Calculated properties

HSE06 on r²SCAN geometries run on amorphous Ga-Zn-O with Ga:Zn = 1:2, Ga atom (bonded to 4 O; 3.65 Å from the defect) at an O vacancy holding one H (charge +1; as H on metal; the missing O was bonded to 1 Ga and 2 Zn; nearest metals Ga at 1.8 Å, Zn at 1.9 Å, Zn at 2.6 Å, Zn at 3.4 Å and Ga at 3.4 Å) (remark: such values missed their lab check; a learned potential made the glass) finished: C_Q(⁷¹Ga) = 19.8 MHz
r2SCAN run on Ga2O3 (amorphous), Ga atom (bonded to 4 O; to 5 O without the defect; 2.74 Å from the defect) at interstitial H (charge -1; as H on metal; nearest metals Ga at 1.5 Å, Ga at 2.2 Å, Ga at 2.7 Å, Ga at 2.8 Å and Ga at 2.9 Å) (remark: such values missed their lab check; a learned potential made the glass; usually not the lowest form at this charge) finished: C_Q(⁷¹Ga) = -18.5 MHz, asymmetry parameter of the nuclear quadrupole interaction = 0.71
HSE06 on r²SCAN geometries run on amorphous phase of In-Ga-Zn-O with 2:3:1 cation stoichiometry, Ga atom (neighbours O at 1.87, 1.88, 1.94 and 2.08 Å; H at 1.71 Å; nearest metal Zn at 2.90 Å; 1.71 Å from the defect) at an O vacancy holding one H (charge -1; as H on metal; the missing O was bonded to 1 In and 2 Ga; nearest metals In at 1.8 Å, Ga at 1.8 Å, Ga at 2.4 Å, Zn at 2.8 Å and In at 2.9 Å) (remark: such values missed their lab check; a learned potential made the glass; metals trap two of the electrons, and in HSE06 such forms are almost never as stable as charge +1) finished: C_Q(⁷¹Ga) = 32.6 MHz, asymmetry parameter of the nuclear quadrupole interaction = 0.15
HSE06 on r²SCAN geometries run on amorphous Ga-Zn oxide (Ga:Zn = 1:5), Ga atom (bonded to 4 O; 3.30 Å from the defect) at interstitial H (charge -1; as H on metal; nearest metals Zn at 1.6 Å, Zn at 1.7 Å, Zn at 2.8 Å, Zn at 3.1 Å and Zn at 3.2 Å) (remark: such values missed their lab check; a learned potential made the glass; usually not the lowest form at this charge; includes a lasting rearrangement of the glass) finished: C_Q(⁷¹Ga) = 12.8 MHz
r2SCAN run on amorphous In-Ga-O with In:Ga = 1:2, Ga atom (bonded to 4 O; 3.45 Å from the defect) at interstitial H (charge -1; as a hydroxyl; nearest metals Ga at 2.4 Å, Ga at 2.6 Å, In at 2.6 Å, Ga at 2.7 Å and In at 3.0 Å) (remark: such values missed their lab check; a learned potential made the glass; metals trap two of the electrons, and in HSE06 such forms are almost never as stable as charge +1) finished: C_Q(⁷¹Ga) = -21.1 MHz, asymmetry parameter of the nuclear quadrupole interaction = 0.22
r²SCAN with semicore states run on amorphous Ga-Zn oxide (Ga:Zn = 1:1), Ga atom (bonded to 4 O at 1.84 to 1.90 Å), defect-free, quenched sample 6 (remark: such values missed their lab check; a learned potential made the glass) finished: C_Q(⁷¹Ga) = -16.2 MHz
LAK on r²SCAN geometries run on amorphous In-Ga-O with In:Ga = 1:5, Ga atom (bonded to 4 O; 3.96 Å from the defect) at an O vacancy holding two H (charge 0; as two H on metals; the missing O was bonded to 3 Ga; nearest metals Ga at 2.0 Å, Ga at 2.1 Å, Ga at 2.5 Å, Ga at 3.4 Å and In at 3.5 Å) (remark: such values missed their lab check; a learned potential made the glass) finished: C_Q(⁷¹Ga) = -13.9 MHz
r2SCAN run on InGaZnO4 (amorphous), Ga atom (with a share of the trapped electrons; neighbours O at 1.89, 1.92 and 2.00 Å; nearest metal Zn at 2.60 Å; 1.37 Å from the defect) at an O vacancy holding one H (charge -1; as H on metal; the missing O was bonded to 2 Ga and 1 Zn; nearest metals Ga at 1.4 Å, Zn at 1.9 Å, Ga at 2.3 Å, Ga at 3.0 Å and Zn at 3.4 Å) (remark: such values missed their lab check; a learned potential made the glass; it may ionize in a larger cell; metals trap two of the electrons, and in HSE06 such forms are almost never as stable as charge +1) finished: C_Q(⁷¹Ga) = -18.4 MHz, asymmetry parameter of the nuclear quadrupole interaction = 0.39
r2SCAN run on amorphous In-Ga oxide (In:Ga = 2:1), Ga atom (bonded to 5 O; to 4 O without the defect; 2.58 Å from the defect) at an O vacancy holding one H (charge -1; as H on metal; the missing O was bonded to 2 In and 2 Ga; nearest metals In at 1.6 Å, In at 2.0 Å, Ga at 2.2 Å, Ga at 3.0 Å and Ga at 3.3 Å) (remark: such values missed their lab check; a learned potential made the glass; it may ionize in a larger cell; metals trap two of the electrons, and in HSE06 such forms are almost never as stable as charge +1; includes a lasting rearrangement of the glass) finished: C_Q(⁷¹Ga) = 28.4 MHz, asymmetry parameter of the nuclear quadrupole interaction = 0.45
LAK on r²SCAN geometries run on amorphous phase of In-Ga-Zn-O with 2:1:1 cation stoichiometry, Ga atom (neighbours O at 1.80, 1.83, 1.86 and 1.87 Å; nearest metal Zn at 3.13 Å; 2.27 Å from the defect) at interstitial H (charge +1; as a hydroxyl; nearest metals Ga at 2.3 Å, In at 2.6 Å, In at 2.8 Å, Ga at 3.1 Å and In at 3.2 Å) (remark: such values missed their lab check; a learned potential made the glass; includes a lasting rearrangement of the glass) finished: C_Q(⁷¹Ga) = 15.0 MHz, asymmetry parameter of the nuclear quadrupole interaction = 0.05
LAK on r²SCAN geometries run on amorphous In-Ga-Zn oxide (In:Ga:Zn = 3:2:1), Ga atom (bonded to 6 O at 1.88 to 2.31 Å), defect-free, quenched sample 6 (remark: such values missed their lab check; a learned potential made the glass) finished: C_Q(⁷¹Ga) = -25.5 MHz
HSE06 on r²SCAN geometries run on amorphous In-Ga oxide (In:Ga = 3:1), Ga atom (bonded to 5 O; 2.69 Å from the defect) at an O vacancy with one H 3.6 Å away (charge -1; as H on metal; the missing O was bonded to 3 In and 1 Ga; the metals nearest to the vacant site are Ga at 1.3 Å, In at 1.7 Å, In at 2.6 Å, In at 2.6 Å and In at 3.7 Å) (remark: such values missed their lab check; a learned potential made the glass; metals trap two of the electrons, and in HSE06 such forms are almost never as stable as charge +1; the sign means little, as η is near 1) finished: C_Q(⁷¹Ga) = 16.2 MHz